Calculated properties

[Boltzmann equation in r²SCAN, with Y's mass set to 45] Y4Zr3O12 (P-1), temperature: 300, grain: 20, mass of: Y, mass: 45.0: relative coherence contribution to the lattice thermal conductivity at 300 K (BTE, r2SCAN, one element's mass changed) = 9.39 %, 4-phonon to total scattering rate ratio τ_4ph⁻¹/τ_tot⁻¹ for heat-carrying modes with one element's mass rescaled (phonon BTE, r2SCAN, 300 K) = 3.6 %, phonon MFP at 50% κ_L accumulation at 300 K from the r2SCAN BTE with the atomic mass of one element modified = 50.4 nm, κ_ph,a (300 K, r2SCAN BTE, modified mass for one atomic species) = 6.06 W/m-K, κ_L along b at 300 K (r2SCAN, phonon BTE, modified mass for one element) = 7.50 W/m-K, phonon thermal conductivity in the c direction at 300 K from the BTE with r2SCAN force constants and one element assigned a different mass = 5.42 W/m-K